1. bixbyite yttrium oxide, H_i–H_i complex, charge state -1, total spin 1/2, approximate point group C3: HSE06 hybrid DFT (remark: this charge is never the stable one) sum of H atomic spin populations 0.63 electrons, sum of O atomic spin populations 0.37 electrons, sum of Y atomic spin populations 0.00 electrons
2. zircon-type ZrSiO4, H_i–H_i complex, charge state +1, total spin 1/2, approximate point group C1: PBEsol on HSE06 geometries (remark: this charge is never the stable one) sum of H atomic spin populations 0.02 electrons, sum of O atomic spin populations 0.22 electrons, sum of Si atomic spin populations 0.03 electrons, sum of Zr atomic spin populations 0.73 electrons
3. HfZrO4 [Pc], La on Hf's site next to interstitial H, polar orthorhombic phase, Hf and Zr in alternate (001) planes, charge +1, spin 1/2, about C1 symmetry: r2SCAN on HSE06 geometries (remark: a lower, rearranged state exists) sum of H atomic spin populations 0.00 electrons, sum of Hf atomic spin populations -0.02 electrons, sum of La atomic spin populations 0.03 electrons, sum of O atomic spin populations 0.99 electrons, sum of Zr atomic spin populations -0.01 electrons
4. monoclinic ZrO2 [P21/c], La on Zr's site next to interstitial H, charge -1, spin 1/2, about C1 symmetry: DD-PBE0 on HSE06 geometries (remark: this charge is never the stable one) sum of H atomic spin populations 0.02 electrons, sum of La atomic spin populations 0.01 electrons, sum of O atomic spin populations 0.32 electrons, sum of Zr atomic spin populations 0.65 electrons